DFT results

When the reaction Ru(C2H5)Cp(CO)2* → Ru(cyclo[CCHCHCHCH])(C2H5)(CO)2* + H* on Ru(0001) is calculated with RPBE//rev-vdW-DF2, the Ea from the adsorbed reactant is 0.49 eV and the transition-state level on the energy profile, with the gas-phase reactant as zero is 0.15 eV.